Calculated properties

[DFT (PBE)] TaAs (Fm-3m): formation energy = 0.03 eV per atom
[DFT (PBEsol)] SrCaIr3O8 (R3m): formation energy = -1.51 eV per atom